Calculated properties

Sn2Ge5Si5 in P1, neutral Sn-on-Si antisite defect (Sn_Si) (site 1 of 5), supercell size: 36 atoms
functional: PBEsol
average outward breathing displacement of the defect's nearest neighbours: 0.177 angstrom
maximum host-atom displacement Δr_max: 0.191 angstrom

NbWS4 in P-6m2, P dopant on a S site (P_S) (next to 3 W), 1 in every 16 substituted
functional: GFN1-xTB (tight binding)
near-Fermi-level density of states (DOS, window half-width ≈ 0.4 eV): 0.627 states/eV per atom

ordered Si0.5Ge0.5 in R3m, neutral missing Ge atom (v_Ge) (next to 1 Ge and 3 Si), biaxial ε∥ = +2.4% in (0001) ({111} in cubic indices), 32 atoms/cell, Si-rich chemical potentials
functional: PBEsol
formation energy: 3.6 eV

ordered GaSe0.75S0.25 in P3m1
functional: LDA
calculated largest eigenvalue gap in the neighborhood of the Fermi level: 0.701 eV
calculated occupied-unoccupied gap: 0.701 eV

GeSiN2O in P21, (001) surface, 9.6 Å film
functional: PBE
CBM depth below vacuum: 3.8 eV

Mg2HgZn2Te5 in R3m, (11-20) facet, 9.0 Å thin film
functional: PBE
calculated electronic band gap: 1.6 eV

RhTaO4 in I41md, (110) surface, 9.5 Å film
functional: PBEsol
specific surface energy: 1.5 J/m2

FeB-type LaSi
functional: PBEsol
near-Fermi-level density of states (DOS, window half-width ≈ 0.2 eV): 0.869 states/eV per atom

ordered Hf0.5Ti1.5N in Amm2
functional: PBEsol
cell volume per atom: 13 Å³/atom

Y2Pd2Pb in P4/mbm, (100) surface, 3.9 Å film
functional: rev-vdW-DF2
remark: doubtful
near-Fermi-level density of states (DOS, window half-width ≈ 0.2 eV): 0.756 states/eV per atom

Rh2Cu3Al5 in Cm, (010) facet, 6.1 Å thin film
functional: r2SCAN
near-Fermi-level density of states (DOS, window half-width ≈ 0.2 eV): 0.429 states/eV per atom

ordered Mg0.5Cd0.5Cl2 in C2/m, 2D form, 2-layer slab
functional: optB86b-vdW
ionization energy: 8.0 eV